With r2SCAN+rVV10, we obtain for a ferroelectric Pca2_1 Hf<sub>0.5</sub>Zr<sub>0.5</sub>O<sub>2</sub>(111) film sandwiched between Ru(0001) electrodes under short-circuit conditions (6 cation planes thick, ordered alloy, hcp Ru strained to fit the film, abrupt single-domain model, polarization counted from cubic fluorite, polarized from bottom to top, with one O vacancy just under cation plane 6 from the bottom (by its place in the cubic fluorite), on a site that is threefold in the bulk, one per 45 Å², neutral cell) (remark: not checked against measurements) an energy of vacancy formation (uncorrected, O<sub>2</sub> reservoir at 0 K) of 5.17 eV, a Bader electron transfer ΔN (defect → bottom-electrode atoms) of 0.09 and an electron donation from the defect to the top electrode (TE) atoms by Bader partitioning of 0.51. With PBEsol with a finer k-mesh on r2SCAN+rVV10 geometries, we obtain for a short-circuited Pt(111)/Hf<sub>0.5</sub>Zr<sub>0.5</sub>O<sub>2</sub>(111)/Pt(111) capacitor with the film in the ferroelectric Pca2_1 phase (6 cation planes thick, ordered alloy, fcc Pt strained to fit the film, abrupt single-domain model, polarization counted from cubic fluorite, polarized from bottom to top, with one O vacancy in the outermost layer at the bottom interface, one per 45 Å², neutral cell) (remark: not checked against measurements; an electrode reconstructed) an energy of vacancy formation (uncorrected, O<sub>2</sub> reservoir at 0 K) of 2.35 eV. Calculations on a ferroelectric Pca2_1 Hf<sub>0.5</sub>Zr<sub>0.5</sub>O<sub>2</sub>(001) film sandwiched between Ti-terminated TiN(111) electrodes under short-circuit conditions (8 cation planes thick, ordered alloy, rock-salt TiN strained to fit the film, abrupt single-domain model, polarization counted from cubic fluorite, polarized from bottom to top, with one O vacancy in the outermost layer at the bottom interface, one per 79 Å², neutral cell) with spin-polarized r2SCAN+rVV10 on geometries relaxed without spin (remark: not checked against measurements; the film became distorted at an interface) yield an energy of vacancy formation (uncorrected, O<sub>2</sub> reservoir at 0 K) of 6.11 eV. With RPBE on r2SCAN+rVV10 geometries, we obtain for a short-circuited Rh(111)/Hf<sub>0.5</sub>Zr<sub>0.5</sub>O<sub>2</sub>(111)/Rh(111) capacitor with the film in the ferroelectric Pca2_1 phase (6 cation planes thick, ordered alloy, fcc Rh strained to fit the film, abrupt single-domain model, polarization counted from cubic fluorite, polarized from bottom to top, with one O vacancy just under cation plane 2 from the bottom (by its place in the cubic fluorite), on a site that is fourfold in the bulk, one per 45 Å², neutral cell) (remark: not checked against measurements; the defect is spread over several sites) an energy of vacancy formation (uncorrected, O<sub>2</sub> reservoir at 0 K) of 4.12 eV.